DFT results

r²SCAN gives LiMgAlH6 (P321) (at 300 K) a κ_lat (a axis) of 10 W/m-K, a κ_lat (b axis) of 10 W/m-K and a κ_lat (c axis) of 12 W/m-K.

r²SCAN with spin–orbit coupling gives rhombohedral Zr2Be17 (R-3m) (remark: The undoped crystal's own electrons and holes change the coefficient by 10 μV/K or more up to 10²¹ per cm³ at 300 K, up to 10²¹ at 600 K and up to 10²¹ at 900 K, and the second set's often at heavier doping and lower temperature too. Those values hang on the overlap, and on giving electrons and holes the same relaxation time) an equilibrium electron-hole pair density of the undoped crystal at 300 K of 2e+21 cm^-3, an equilibrium electron-hole pair density of the undoped crystal at 600 K of 2.1e+21 cm^-3 and an equilibrium electron-hole pair density of the undoped crystal at 900 K of 2.2e+21 cm^-3.

r²SCAN+rVV10 predicts that anti-PbCl2-type rubidium sulphide (calculated at 300 K) has a 100 × F_cubic/F_harmonic at classical thermal displacements of 27, a Γ_4ph as a percentage of Γ_total for heat-carrying phonons of 19 and an off-diagonal contribution to lattice thermal conductivity in percent of 21.

r²SCAN predicts that cubic RhSbSe (P213) (remark: without LO-TO splitting) has a highest Γ-point phonon frequency of 243 1/cm.

r²SCAN+rVV10 gives monoclinic MgGeSe3 (P21/m) (remark: has imaginary modes) a wavenumber of the most imaginary phonon mode of -22 1/cm, a phonon cutoff frequency of 343 1/cm and a maximum ωLO(Γ) of 343 1/cm.

r²SCAN+rVV10 and r²SCAN predicts that rhombohedral CaLaAsS (R3m) has a max. thickness-shear k² of 0.1 %, a largest effective transverse piezoelectric coefficient of a clamped film of 0.16 C/m² and a largest energy harvesting figure of merit e31,f²/ε of 0.16 GPa.

r²SCAN predicts that tetragonal Zn2SnGeN4 (I-4) (remark: signs depend on the cell's orientation) has a r51^ion of 0.05 pm/V, a r13^ion of -0.02 pm/V, a r63^ion of -0.63 pm/V and a r41^ion of -0.55 pm/V.

r²SCAN with spin–orbit coupling predicts that hole transport in tetragonal tribarium silicate (I4/mcm) has a (S²σ/τ)_max at T = 300 K of 41 ×10¹⁰ W/(m K² s), a (S²σ/τ)_max at T = 600 K of 74 ×10¹⁰ W/(m K² s) and a (S²σ/τ)_max at T = 900 K of 91 ×10¹⁰ W/(m K² s).